First-principles data

* an extra Ru atom in amorphous Nb2O5, charge +3, mean over cells: r2SCAN meta-GGA (remark: not checked against measurements; a learned potential made the glass) barrier to migrate 10 Å from its lowest site 2.24 eV
* cesium interstitial in amorphous SiO2, q = +1, mean over supercells: DD-PBE0 on r²SCAN geometries (remark: the same calculation in r2SCAN missed its lab check; a learned potential made the glass) barrier to migrate 10 Å from its lowest site 1.83 eV
* extra Li atom in amorphous phosphosilicate with eight Si per P, q = +1, mean over supercells: r2SCAN meta-GGA (remark: not checked against measurements; the glass is a bond-switching model) barrier to migrate 10 Å from its lowest site 0.86 eV
* molybdenum interstitial in amorphous Zr2Al2O7, q = 0, mean over supercells: HSE06 on r²SCAN geometries (remark: not checked against measurements; a learned potential made the glass; an electronic state is unsure) barrier to migrate 10 Å from its lowest site 3.95 eV
* molybdenum interstitial in amorphous HfAl2O5, q = 0, mean over supercells: r2SCAN meta-GGA (remark: not checked against measurements; a learned potential made the glass; a saddle is unconfirmed; a lower path may be missing) barrier to migrate 10 Å from its lowest site 3.35 eV
* extra Cu atom in amorphous fluorosilicate glass (SiOF) with 7% F, q = 0, mean over supercells: HSE06 on r²SCAN geometries (remark: not checked against measurements; the glass is a bond-switching model) barrier to migrate 10 Å from its lowest site 0.36 eV
* one additional Al atom in normal-density a-SiO2 (bond-switching model), q = 0, mean over supercells: DD-PBE0 on r²SCAN geometries (remark: not checked against measurements; the glass is a bond-switching model) barrier to migrate 10 Å from its lowest site 2.74 eV
* one additional Cu atom in normal-density a-SiO2 (bond-switching model), q = 0, mean over supercells: PBEsol on r²SCAN geometries (remark: not checked against measurements; the glass is a bond-switching model) barrier to migrate 10 Å from its lowest site 0.23 eV
* single Co impurity in porous organosilicate glass (SiCOH) with methyl groups numbering two-thirds of the Si atoms, q = 0, mean over supercells: HSE06 on r²SCAN geometries (remark: not checked against measurements; the glass is a bond-switching model; charge or spin leaves the guest in some cells; a saddle is unconfirmed; a lower path may be missing; an electronic state is unsure) barrier to migrate 10 Å from its lowest site 2.47 eV
* molybdenum interstitial in amorphous Ga2O3, q = +4, mean over supercells: PBEsol on r²SCAN geometries (remark: not checked against measurements; a learned potential made the glass; an electronic state is unsure; a saddle is unconfirmed; a lower path may be missing) barrier to migrate 10 Å from its lowest site 4.84 eV
* extra Bi atom in amorphous fluorosilicate glass (SiOF) with 7% F, q = 0, mean over supercells: r2SCAN meta-GGA (remark: not checked against measurements; the glass is a bond-switching model; charge or spin leaves the guest in some cells) barrier to migrate 10 Å from its lowest site 2.01 eV
* manganese interstitial in amorphous SiO2, q = +1, mean over supercells: HSE06 on r²SCAN geometries (remark: the same calculation in r2SCAN missed its lab check; a learned potential made the glass) barrier to migrate 10 Å from its lowest site 0.62 eV
* an extra Sn atom in amorphous SiOₓ with x = 1.5, charge 0, mean over cells: PBEsol on r²SCAN geometries (remark: not checked against measurements; the glass is a bond-switching model; charge or spin leaves the guest in some cells; an electronic state is unsure) barrier to migrate 10 Å from its lowest site 1.09 eV
* additional Sb atom in organosilicate glass (SiCOH) with a 25% fraction of CH2 bridging groups, q = 0, mean over supercells: r²SCAN+rVV10 on r²SCAN geometries (remark: not checked against measurements; the glass is a bond-switching model; a lower path may be missing; an electronic state is unsure) barrier to migrate 10 Å from its lowest site 2.02 eV
* interstitial Li in a-C:H (36 at.% H), q = +1, mean over supercells: HSE06 on r²SCAN geometries (remark: not checked against measurements; the glass is a bond-switching model) barrier to migrate 10 Å from its lowest site 1.12 eV
* copper interstitial in amorphous MgAl2O4, q = 0, mean over supercells: r2SCAN meta-GGA (remark: not checked against measurements; a learned potential made the glass; charge or spin leaves the guest in some cells) barrier to migrate 10 Å from its lowest site 1.90 eV